prereaction complex for the ligand exchange Si(CH3)(OCH3)3(g) + Al(CH3)3(g) → Si(CH3)2(OCH3)2(g) + Al(CH3O)(CH3)2(g), calculated as a singlet | ωB97X-D3(BJ) | scissile Si–O bond distance 1.68 Å | MBO(Si–O) for the bond broken during the reaction 0.93 | scissile Al–C bond distance 1.97 Å | MBO(Al–C) for the bond broken during the reaction 1.03 | Si–C separation for the bond created by the reaction 3.50 Å | Mayer bond order of the new Si–C bond made by the reaction 0.03